DFT results

TiTaB$_2$ [R$\bar{3}$m]
functional: DFT (PBE)
density: 8.745 g/cm3
average nearest-neighbor distance: 2.277 angstrom
lattice constant a: 3.232 angstrom
c-axis lattice parameter: 15.77 angstrom
average of the 6 shortest interatomic distances from the Ti site: 2.271 angstrom

Hg$_2$SeTe [R3m]
functional: DFT (PBE)
density: 7.465 g/cm3
average nearest-neighbor distance: 2.755 angstrom
lattice constant a: 4.574 angstrom
c-axis lattice parameter: 22.39 angstrom
average of the 4 shortest interatomic distances from the Hg site: 2.801 angstrom

HfSnW2N4O4 [Cm]
functional: DFT (PBEsol)
density: 7.907 g/cm3
average nearest-neighbor distance: 1.927 angstrom
lattice constant a: 13.15 angstrom
length of lattice vector b: 3.852 angstrom
c-axis lattice parameter: 6.818 angstrom
interaxial angle β in the conventional cell: 107.3 deg

Lu2Ru3Si5 [Ibam]
functional: DFT (PBE)
density: 8.228 g/cm3
average nearest-neighbor distance: 2.500 angstrom
lattice constant a: 9.540 angstrom
length of lattice vector b: 12.13 angstrom
c-axis lattice parameter: 5.536 angstrom
Ru-site bond distance averaged over the first neighbor shell: 2.462 angstrom